| crystal | space group | theory | enthalpy of formation [eV atom⁻¹] |
|---|---|---|---|
| orthorhombic PbSbO$_2$Cl | Cmcm | r2SCAN meta-GGA | -1.5 |
| trigonal Sr$_5$Ta$_4$O$_{15}$ | P-3m1 | r2SCAN meta-GGA | -3.3 |
| monoclinic TaVO$_4$ | P2$_1$/c | r²SCAN+U | -3.0 |
| hexagonal Nb$_5$N$_6$ | P6$_3$/mcm | r2SCAN meta-GGA | -1.3 |